When O interstitial in 2:3:1 (In:Ga:Zn) amorphous In-Ga-Zn oxide (at a site where it rests at charge 0 as a peroxide ion, with O bonded to In at 2.12 Å, In at 2.19 Å, and O bonded to Ga at 2.00 Å, Ga at 2.03 Å, Fermi level at the conduction band minimum, against ½O2) is calculated with r2SCAN (remark: a learned potential made the glass; not checked against measurements, and a related check on crystals missed; a single hole may be bound too weakly; one site in one model), the formation energy of the defect in the -1 charge state is 0.07 eV. We ran r2SCAN + one-dimensional multiphonon theory with HSE06 coupling on substitutional palladium in diamond cubic Si (Fd-3m, #227) (N↑ − N↓ equivalent to 1 μB at q = +1 and 0 μB at q = 0) (remark: the spin is unsure; from an extrapolated curve; such values missed their lab check badly, and real capture can be far faster) and found that its hole capture cross section by direct multiphonon emission at room temperature for the defect in charge state 0 is 6.7e-15 cm². We ran LAK on r2SCAN geometries on an In atom (neighbours O at 2.17, 2.18, 2.20, 2.24 and 2.26 Å; nearest metal In at 3.17 Å; 1.98 Å from the defect) at an O vacancy (charge +1; the missing O was bonded to 3 In; nearest metals In at 1.9 Å, In at 2.0 Å, In at 2.9 Å, In at 3.6 Å and In at 3.7 Å) in amorphous form of In2O3 (remark: a learned potential made the glass; it may ionize in a larger cell; this form is never the stable one in HSE06) and found that its site-projected s spin magnetisation (PAW sphere) is 0.049 electrons, its p-orbital spin population in the atom's PAW sphere is 0.035 electrons and its l = 2 spin population in the atom's PAW augmentation sphere is 0.006 electrons. When TS1 for Si-Ge hydrolysis of SiH(GeH3)2-GeH3 (SiGe cluster model) in water (3 further explicit waters, in pure water, associative path; at this point: Si-O forms and 2 H transfers) is calculated with ωB97M-V/SMD//B3LYP-D4, the Si-Ge Wiberg bond order (bond to the leaving group) is 0.66, the intrinsic atomic orbital partial charge on the central silicon atom is 0.50 e, the IAO-derived partial atomic charge on the Ge being displaced is -0.05 e and the WBI of the forming Si–O bond is 0.40. When dissociative electron ionisation of isolated Mo(C2H4)(CO) (products: Mo(C2H4), CO⁺, 2 e⁻) is calculated with r2SCAN-D4//ωB97X-D3(BJ) (remark: not checked against measurements; a ground state's spin is unsure), the 0 K thermochemical threshold energy is 15.30 eV. We ran HSE06 on r2SCAN geometries on an O atom (neighbours Ga at 1.79 Å (which has 3 O), In at 2.08 Å (6 O), Zn at 2.30 Å (5 O); 3.08 Å from the defect) at an O vacancy (charge +1; the missing O was bonded to 2 In, 1 Ga and 1 Zn; nearest metals Ga at 1.6 Å, Zn at 2.0 Å, In at 2.1 Å, In at 2.5 Å and Zn at 3.3 Å) in amorphous InGaZnO4 quenched at 3 K/ps (remark: a learned potential made the glass; this form is never the stable one in HSE06) and found that its site-projected s spin magnetisation (PAW sphere) is 0.002 electrons and its p-orbital spin population in the atom's PAW sphere is 0.072 electrons. When the elementary step SiH4* + Cl* ⟶ SiH3* + HCl* on Ni-terminated δ-phase Ni2Si(100) (axes b < a < c) is calculated with harmonic transition-state theory on r2SCAN+rVV10//rev-vdW-DF2 (remark: the same calculation in rev-vdW-DF2 missed its lab check on barriers), the log10 of the forward rate constant in site⁻¹ s⁻¹ at 200 °C and unit coverages is 1.3, the log10 of the forward rate constant in site⁻¹ s⁻¹ at 300 °C and unit coverages is 3.3, the log10 of the forward rate constant in site⁻¹ s⁻¹ at 400 °C and unit coverages is 4.8 and the 300 °C reverse rate constant per site at unit coverages, log10(k/s⁻¹) is 8.1. We ran r2SCAN+rVV10 on a 3-atom Rh cluster on Ru(0001), with a quarter layer of O in hcp hollows (2×2) (lowest flat-lying form) (remark: the slab's magnetism may be an artefact) and found that its closest Rh···Rh contact within the cluster is 2.60 Å, its d_min(Ru_surf) is 2.53 Å, its Bader net charge on the supported cluster (positive = electron-deficient) is 0.02 e, its Σm_Hirshfeld over the cluster atoms (spin only) is 2.7 Bohr magnetons and its cluster/support interaction energy with the isolated cluster kept at its adsorbed geometry (positive for attraction) is 8.60 eV. We ran RPBE//rev-vdW-DF2 on AlBrI* dissociation to AlBr* + I* on the Al3Sc(111) surface exposing both Al and Sc (remark: this method puts whole depositions too far uphill) and found that its reaction energy for separately adsorbed reactants and products is -0.25 eV. When the reaction Si-Si + H2O → Si-OH + H-Si of one molecule with one Si-Si bond in Si52N56H16 supercell representing Si-rich amorphous SiN:H with 13 at% H (at one 2.58 Å bond picked as typical, with the attacked Si bonded to 3 N and 1 Si, and the leaving Si to 3 N and 1 Si at angles of 100°, 117° and 123° to the bond, at the transition state) is calculated with r2SCAN+rVV10 (remark: the glass is a bond-switching model; other bonds change too; the highest of 2 saddles), the partial-Hessian imaginary frequency (remaining host atoms fixed) is 1313 cm⁻¹, the interatomic distance between the attacked and leaving silicon atoms is 2.97 Å, the distance of the molecule's oxygen atom from the attacked silicon atom is 2.88 Å, the internuclear distance r from the transferred H to the O of the attacking molecule is 1.42 Å and the distance between the leaving Si and the transferred H is 2.03 Å. We ran PBE0-D3(BJ)//ωB97X-D3(BJ) on vapor-phase MoCl4(OH) splitting into neutral MoCl4 and OH fragments (remark: not checked against measurements) and found that its D_0 is 2.43 eV. We ran HSE06 on N_O in amorphous In-Ga-Zn-O (In:Ga:Zn = 5:1:3) (Fermi level at the conduction-band minimum, relative to ½N2 and ½O2) (remark: a learned potential made the glass; not checked against measurements, and a related check on crystals missed; a single hole may be bound too weakly) and found that its formation energy standard deviation among defect sites, charge 0 is 0.25 eV. When the reaction Ni(dmap)* → Ni(CH3N(CH2)CH2CH(CH3)O)* + H* on Ni(111) (dmap: 1-dimethylamino-2-propoxide) is calculated with rev-vdW-DF2, the C-H separation at the saddle point for the dissociating bond is 1.59 Å, the ν_imag of the transition state (magnitude, slab frozen) is 929 cm⁻¹, the net charge on the adsorbate at the saddle point (Bader partitioning) is -0.18 e and the E_ZPE(TS) − E_ZPE(IS) is -0.20 eV. When a C atom (bonded to H and 2 C; one of 5 alike) of intact adsorbed aniline on bare monoclinic HfO2(001) (coverage 0.95 per nm²) is calculated with PBEsol ΔSCF on r2SCAN+rVV10 geometries (remark: its lab check passed, but had no case like this; the surface is metastable, as it has a lower form), the C 1s binding energy (referenced to the vacuum level of the adsorbate-free surface, calibrated to one measured line) is 290.32 eV. When Ge_Al at the 180° (10-10) domain wall in wurtzite AlN (IDB*-type inversion domain wall (zigzag), defect in the +1 charge state, areal defect density 1/185 Å⁻², flat-wall migration) is calculated with HSE06 on r2SCAN+rVV10 geometries (remark: not checked against measurements), the barrier to domain-wall motion in the defect-free reference, same wall area is 5.947 eV. We ran transition-state theory on r2SCAN+rVV10 on a single Ir adatom on Ir(111) at −3% biaxial strain (remark: not checked against measurements) and found that its hopping rate per path in the easiest direction at 25 °C is 1e+07 s⁻¹, its hopping rate per path in the easiest direction at 100 °C is 1.2e+08 s⁻¹, its hopping rate per path in the easiest direction at 250 °C is 1.9e+09 s⁻¹ and its hopping rate per path in the easiest direction at 400 °C is 9e+09 s⁻¹. When an O vacancy with 2 H added, near the interface between amorphous SiO2 and the amorphous InGaZnO4 beneath it (model 2) (0.5 Å from interface 1 on the amorphous InGaZnO4 side) is calculated with r2SCAN (remark: one site in one model; the passivant doesn't stay bonded at the defect; this method missed its lab check), the O–H interatomic distance, q = +4 is 0.987 Å, the ν̃_harm(O-H), charge state +4 is 3292 cm⁻¹, the O-H stretching-mode wavenumber including anharmonicity, charge state +4 is 2977 cm⁻¹, the harmonic O-D stretch wavenumber at charge state +4 is 2396 cm⁻¹ and the anharmonic O-deuterium stretching vibrational frequency in the +4 charge state is 2231 cm⁻¹. We ran transition-state theory on optB88-vdW//r2SCAN+rVV10 on the reaction MoO2Cl* + H2 → MoHO2* + HCl on AlN(0001), with NH2 on three in four of the top Al atoms and NH3 on the rest, carrying the product of N-H* + MoO2Cl2 → N-MoO2Cl* + HCl (1.00 nm² cell, gas at 10 Pa) (remark: not checked against measurements; the adsorbed by-product has given its proton to another atom; the polar slab has an unscreened field; the precursor's own reaction is doubtful; the reference surface relaxed to a lower form) and found that its base-10 logarithm of the reverse rate coefficient in s⁻¹ at 250 °C is 10.8, its kB T² d ln k_des/dT for the gaseous product at 250 °C is 0.42 eV and its log10 of the rate coefficient for desorption of the gaseous product in s⁻¹ at 250 °C is 12.2. We ran r2SCAN on tungsten at the Σ3 (111)[1-10] symmetric tilt grain boundary in fcc copper (substitutional at a Cu site 2.1 Å from the GB plane, one solute per 0.66 nm²) (remark: this method missed its lab check) and found that its solute segregation energy, referenced to a substitutional site in bulk Cu (negative values favour segregation) is -0.03 eV. When perovskite SrTiO3 ((001) film at 0% biaxial strain, space group P1, pseudocubic axes a ≤ b) is calculated with LDA (remark: not checked against measurements; functionals disagree on how polar it is; its symmetry isn't settled; omits the quantum motion that keeps real SrTiO3 non-polar), the avg. Ti polar shift ∥ a is 0.011 Å, the average Ti polar off-centering along b is 0.010 Å and the site-averaged Ti polar displacement δc is 0.003 Å. We ran RPBE on r2SCAN geometries on manganese incorporated on the silicon sublattice in cubic CoSi2 (Fm-3m, #225) and found that its Mn magnetic moment is 2.20 Bohr magnetons. We ran DD-r2SCAN on Re on Zr's site in monoclinic ZrO2 (P21/c) (net spin 0 μB at charge +3 and 1 μB at charge +2) (remark: such values missed their lab check) and found that its lattice relaxation energy in charge state +3, starting from the relaxed structure of charge state +2 is 0.89 eV, its Huang-Rhys parameter for charge state +3, from the relaxed geometry of charge state +2 is 17, its ħω_eff, charge state q = +3, along the +3/+2 configuration coordinate is 44 meV, its lattice relaxation energy in charge state +2, starting from the relaxed structure of charge state +3 is 0.96 eV, its Huang-Rhys parameter for charge state +2, from the relaxed geometry of charge state +3 is 19 and its ħω_eff, charge state q = +2, along the +3/+2 configuration coordinate is 44 meV. When the band of the skeletal bend at CH bonded to two C (the 2nd highest in wavenumber of 3 such; one mode per cell) at the reacting site after the step O-H* + SiPh(OMe)3 → O-SiPh(OMe)2* + MeOH on amorphous SiO2 with a surface OH density of 4.1 nm⁻² (simulation cell of 1.5 nm²) is calculated with r2SCAN+rVV10 (remark: not checked against measurements; one small patch, and a learned potential made the glass; the product may have lower forms), the infrared intensity per cell for polarization perpendicular to the surface is 0.1 km/mol. We ran binary-encounter-Bethe (BEB) theory on Hartree-Fock orbitals with an ωB97M-V threshold on gaseous As(NH2)3 (name: triaminoarsine) (remark: not checked against measurements) and found that its maximum total electron ionization cross section σ_max is 11.2 Å² and its electron energy at the peak of the ionisation cross section is 74 eV.